Formula	Symmetry	Case	Theory	Remark	Result
WReTe4	P-6m2	-	DFT (PBE)	doubtful: it includes the strain energy of another functional's geometry	formation energy 0.16 eV per atom
RhCo	R-3m, no. 166	-1% uniaxial deformation along [1-100]	DFT (PBEsol)	-	lattice constant a 2.587 Å; lattice constant c 12.50 Å; density 11.05 g/cm³; mean distance to the nearest neighbour 2.566 Å; shortest distance from Co to its first shell of neighbours 2.566 Å; longest distance from Co to its first shell of neighbours 2.613 Å